| Compound | System | Method | Remark | Result |
|---|---|---|---|---|
| single Na_ad on Si(111) with all top-layer Si atoms singly F-terminated | - | HSE06+D3(BJ)//r2SCAN+rVV10 | the same calculation in r2SCAN+rVV10 missed its lab check on metal adatoms; the program warned about an electronic state; may depend on the cell and k-mesh; an idealized termination | adatom binding energy relative to the free atom (negative = bound) -2.413 eV |
| a shorted capacitor of polar (Pca21) Hf0.5Zr0.5O2 (001) between Ti-ended TiN(111) electrodes | 8 cation planes thick, ordered alloy, rock-salt TiN strained to fit the film, abrupt single-domain model, polarization counted from cubic fluorite, with Nb in place of the metal of the electrode's first plane at its top interface, polarized toward the top interface, at the interface that the polarization points toward | r2SCAN+rVV10 | not checked against measurements | number of contacts from film Hf to electrode Nb, normalized by interface area 15.1 per nm²; smallest interatomic separation between film-side Hf and electrode-side Nb 2.91 angstrom; average Hf(film)–Nb(electrode) contact distance 3.39 angstrom |